- (100) LaNi$_{2}$P$_{2}$ surface (I4/mmm), 4.0 Å thick: r2SCAN mean distance to the nearest neighbour 2.323 Å, distance between the film's outermost nuclei 2.000 Å, shortest distance between two atoms 2.215 Å
- (11-20) InVC$_{2}$ surface (R3m), 10.2 Å thick: LDA ionization potential 4.49 eV
- ordered Sn$_{0.5}$Si$_{0.5}$O$_{2}$ (I4$_{1}$/amd): HSE06@PBE calculated widest gap near the Fermi level 3.722 eV, calculated gap between filled and empty levels 3.722 eV
- (100) Fe$_{3}$Co$_{2}$Pt surface (P2/m), 6.3 Å thick: PBE work function 4.90 eV
- (110) Ta$_{2}$NbRu$_{3}$ surface (P4/mmm), 6.5 Å thick: PBE mean distance to the nearest neighbour 2.657 Å, distance between the film's outermost nuclei 4.558 Å, shortest distance between two atoms 2.597 Å
- (110) CsCl-type RbI surface (Pm-3m), 12.3 Å thick: HSE06 electron affinity 1.44 eV [experiment: RbI (Fm-3m): electron affinity 1.1 eV]
- CrSi2 (I4/mmm), (110) surface, 6.5 Å film: SevenNet-0 (machine-learned potential) surface energy 1.77 J/m²
- ordered W$_{0.5}$Mo$_{0.5}$GeSi (P4mm): PET-OMAD-S (machine-learned potential) lowest optical phonon at the zone centre (negative if imaginary) 130.8 cm⁻¹
- MgGe3O4, sheet: PBEsol formation energy -1.34 eV per atom
- (100) HfGeO$_{4}$ surface (Cmmm), 9.7 Å thick: PBEsol surface energy 1.07 J/m²
- ordered Zr$_{0.5}$Ti$_{0.5}$Si (Pmn2$_{1}$), point defect $\mathrm{Ge_{Si}}$ (next to 2 Si, 4 Ti and 3 Zr), on 1 of 16 sublattice sites: PET-OMAD-S (machine-learned potential) substitution energy 0.33 eV
- RbMgHBr$_{2}$ (Pmmm), point defect $\mathrm{V_{Br}}^{×}$, 30-atom supercell: PBEsol net spin moment of the cell 1 μB, largest spin moment on one atom 0.025 μB